According to PBEsol, the band of the bend of OH bonded to two Hf and Mo (the higher in wavenumber of 2 such; one mode per cell) at the reacting site after the step Mo(CO)6 → Mo(CO)5* + CO on hydroxylated (-111) face of monoclinic-phase HfO2 with singly coordinated OH at 2.3 nm⁻² and bridging OH at 2.3 nm⁻² (1.3 nm² supercell) (remark: not checked against measurements; the product may have lower forms) has an IR band intensity per simulation cell (electric field along the surface normal) of 9.7 km/mol.
At the rev-vdW-DF2 level, the formation of 2 carbon adatoms from surface-bound C2 on the aluminum/nickel-terminated (110) facet of NiAl (remark: not checked against measurements) shows a reaction energy with each species adsorbed separately of 0.28 eV.
At the HSE06 level, tetragonal P42/nmc HfO2 co-doped with Al on 6.25% of cation sites and F on 3.12% of anion sites (σ = 0, single SQS configuration, Hf30Al2O62F2) (remark: the same calculation in r2SCAN+rVV10 missed its lab check; the tetragonal cell is distorted, and is tetragonal only on average; the cell is held, and may deform if free; functionals disagree widely) shows a mean static relative permittivity at constant strain of 51.7, a lowest principal static dielectric constant at constant strain of 18.5, an intermediate principal clamped static permittivity ε^S of 39.4 and an ε_max^S (static, largest principal value) of 97.1.
At the ωB97M-V//r2SCAN+rVV10 level, the reaction O-H* + Hf(NEtMe)4 → O-Hf(NEtMe)3* + HNEtMe (first ligand exchange) on hydroxylated alpha-Al2O3 (0001) surface with 15.3 bridging OH groups per square nanometre (surface cell area 1.37 nm²) (remark: r2SCAN+rVV10 missed its lab check on barriers; includes a rearrangement after desorption) shows an energetic span δE, max(Ej − Ei) with state j after state i, desorption included of 0.51 eV.
According to ωB97M-V/SMD//B3LYP-D4, the fifth transition state in the aqueous cleavage of the Si-N bond of Si(NH2)F2-NHSiH3 (a cluster model of silicon nitride) by acid hydrolysis with H3O⁺ (3 further explicit waters, etchant at 1 mol/L, associative path; at this point: Si-N breaks and H transfer) has a Si-N Wiberg bond order (bond to the leaving group) of 0.05, an intrinsic atomic orbital partial charge on the central silicon atom of 1.96 e and an IAO charge on the leaving N of -1.02 e.
At the scalar-relativistic r2SCAN level, an isolated pair of neutral Na and Mo atoms (lowest electronic state found, spin-unrestricted) shows an excess of α over β electrons at an interatomic distance of 1.1 Å of 3, an excess of α over β electrons at an interatomic distance of 1.2 Å of 3, an excess of α over β electrons at an interatomic distance of 1.3 Å of 3, an excess of α over β electrons at an interatomic distance of 1.4 Å of 3, an excess of α over β electrons at an interatomic distance of 1.5 Å of 3 and an excess of α over β electrons at an interatomic distance of 1.6 Å of 5.
At the ωB97M-V/SMD//B3LYP-D4 level, the aqueous cleavage of the Ge-Ge bond of GeH(OH)2-GeH3 (a cluster model of germanium) by HF (3 further explicit waters, etchant at 1 mol/L, associative path) (remark: this method missed its lab check) shows a free energy of the pre-reaction complex with respect to the isolated reactants at 25 °C of 19.0 kJ mol⁻¹, a ΔG of the first intermediate (adduct) vs. separated reactants at 25 °C of 59.6 kJ mol⁻¹, a G_rel of the second TS (Ge–Ge bond rupture, 25 °C, zero at the isolated reactants) of 141.5 kJ mol⁻¹, a relative free energy of the bond-cleaved second intermediate bearing a new group on its center (25 °C, sum of isolated reactants set to zero) of 134.0 kJ mol⁻¹ and a product-complex free energy at 25 °C, referenced to the free reactants of -1.0 kJ mol⁻¹.
According to r2SCAN with half a core hole, an O atom (neighbours Ga at 1.89 Å (which has 4 O), Zn at 1.98 Å (4 O), Zn at 2.07 Å (4 O), In at 2.24 Å (5 O); 3.23 Å from the defect) at an O vacancy (charge +2; the missing O was bonded to 1 In, 1 Ga and 1 Zn; nearest metals Zn at 2.0 Å, Ga at 2.3 Å, In at 2.5 Å, Ga at 3.1 Å and Ga at 3.3 Å) in non-crystalline InGaZnO4 (1 eV broadening applied, energy calibrant: measured ZnO peak) (remark: not checked against measurements; a learned potential made the glass) has an O K-edge absorption intensity at the top of peak 1 of 3 (as a cross section) of 1.24 Mb, an O K-edge XAS peak cross-section (peak 2 of 3) of 1.22 Mb and a photoabsorption cross-section σ at the 3rd of 3 O K-edge peaks of 0.59 Mb.